Q: What does r²SCAN+DMFT on the frontier bands at 600 K give for AlO3V [R-3, rhombohedral]?
A: The instantaneous m_loc along one axis (DMFT, frontier bands) is 1.99 μB.

Q: What does GW (G0W0 from r²SCAN) give for Bi4O17Sr8 [Cm, monoclinic]?
A: The calculated band-gap energy is 2.35 eV.

Q: What does a photovoltaic cell's simulation (drift-diffusion from r²SCAN and HSE06, with an input set by hand) give for SnSr2 [Pnma, orthorhombic] (light: 638, lifetime: 1, gap: HSE06, bands: semilocal, shift: -0.09) (remark: with an input set by hand)?
A: The power conversion efficiency under 638 nm laser illumination is 3.03 %, the open-circuit voltage (V_OC) at a laser wavelength of 638 nm is 0.13 V, the short-circuit current per unit incident power under 638 nm laser illumination is 514 mA/W and the fill factor under 638 nm laser illumination is 46 %.

Q: What does DFT-r2SCAN give for C4Ta3Zr [I4/mmm, tetragonal]?
A: The ΔE_f is -0.78 eV per atom.

Task: estimate the rev-vdW-DF2 result for As2STe2 [C2/m, monoclinic].
Answer: crystal density 5.43 g/cm3 and energy relative to competing phases -2 meV per atom

Q: What does DFT-r2SCAN give for CsH3Sr [Pm-3m, cubic]?
A: The crystal density is 3.22 g/cm3, the energy relative to competing phases is 23 meV per atom and the atomisation energy per atom is 2.38 eV per atom.

Q: What does DFT-r2SCAN give for the (001) CMgTh surface [P4/nmm, tetragonal]?
A: The E_surf is 0.88 J/m2.

Task: estimate the DFT-r2SCAN result for CuS4TiZr [Imma, orthorhombic] (remark: the magnetic order is undecided).
Answer: net magnetization 0.10 μB/atom